Simulation summary

ordered HgS0.5Se0.25Te0.25 (space group Cm) / MS0 / density of electronic states g(E) within roughly 0.2 eV on either side of the Fermi level: 0.266 states/eV per atom